Calculated properties

We ran r2SCAN+rVV10 on TaNbS2Te2 in P-6m2 and found that its density of states within about 0.2 eV of the Fermi level is 0.816 states/eV per atom. When trigonal CoCuPSb in P3m1 is calculated with DFT (PBE), the density of states within about 0.2 eV of the Fermi level is 0.533 states/eV per atom and the mean Fermi velocity is 4.993 10⁵ m/s. We ran TPSS on cubic Fe$_{2}$HfV in Fm$\bar{3}$m and found that its density of states within about 0.2 eV of the Fermi level is 0.862 states/eV per atom, its mean Fermi velocity is 2.805 10⁵ m/s, its spin polarisation near the Fermi level is 62.38 % and its largest spin moment on one atom is 0.872 μB. When tetragonal Mo$_{2}$N$_{5}$Ti$_{2}$V in I4mm is calculated with PET-OMat-S (machine-learned potential) (remark: without LO-TO splitting), the highest zone-center phonon frequency is 650 cm-1. When BaAl2SnO6 in R32 is calculated with DFT (PBE), the hole mass (harmonic mean over directions) is 1.200 m_e. We ran DFT (PBEsol) on rhombohedral CeLu$_{2}$O$_{6}$Y in R32 and found that its net magnetic moment is 0.1 μB/atom. We ran r2SCAN meta-GGA on tetragonal Co$_{3}$O$_{9}$P$_{2}$ in I4cm and found that its largest spin moment on one atom is 2.830 μB. We ran SevenNet-0 (machine-learned potential) on Ti2CoPtSi2 in P21/m (+3.6% uniaxial strain along [100]) and found that its volume is 14 Å³/atom. When monoclinic Co$_{3}$FeGe$_{2}$O$_{8}$ in C2/m is calculated with PBE+U, the formation energy is -1.7 eV/atom. When Tl3Cl2I in P-6m2 is calculated with MACE-MPA-0 (machine-learned potential), the formation energy is -1.0 eV/atom. We ran r2SCAN meta-GGA on CaFe2O4-type Mn$_{2}$NaO$_{4}$ and found that its largest spin moment on one atom is 3.700 μB. We ran r2SCAN+D3(BJ) on monoclinic N$_{4}$Ti$_{2}$VZr in C2/m (remark: doubtful: it includes the strain energy of another functional's geometry) and found that its formation energy is -1.8 eV/atom. We ran GW (G₀W₀@PBEsol) on rutile F$_{2}$Mg (under 10 GPa pressure) and found that its calculated smallest direct gap is 12.07 eV. In experiments on F2Mg (P42/mnm) at ambient pressure, the optical gap is 11.8 eV (single crystal). When rhombohedral ordered In$_{0.5}$Al$_{0.5}$N in R$\bar{3}$m is calculated with DFT (PBEsol), the shear modulus (Hill average) is 134.7 GPa, the Young's modulus (Hill average) is 334.1 GPa, the elastic constant C11 is 410.8 GPa, the elastic constant C12 is 133.5 GPa and the elastic constant C13 is 93.60 GPa. When SnMoTe4 in P2/m is calculated with DFT-LDA, the density of states within about 0.2 eV of the Fermi level is 0.652 states/eV per atom, the shear modulus (Hill average) is 23.07 GPa and the Young's modulus (Hill average) is 58.89 GPa. When Pt8GeSi7 in Pm (-3% uniaxial strain along [001]) is calculated with SevenNet-l3i5 (machine-learned potential), the volume is 16 Å³/atom.